At the DFT-r2SCAN level, an In atom (bonded to 6 O; 3.96 Å from the defect) at interstitial H (charge -1; as H on metal; nearest metals Zn at 1.7 Å, In at 1.9 Å, Zn at 2.9 Å, In at 2.9 Å and In at 3.4 Å) in underdense amorphous InGaZnO4 of density 5.53 g/cm³ (remark: not checked against measurements; a learned potential made the glass; usually not the lowest form at this charge; without the cell's charged background, about 0.2 eV higher per unit of positive charge; with the core hole its sign may differ) shows an initial-state contribution to the In 1s binding energy shift from the average over In atoms in the defect-free film of -0.63 eV and a ΔE_B(In 1s, initial state) with respect to the same site in the defect-free cell of -0.27 eV.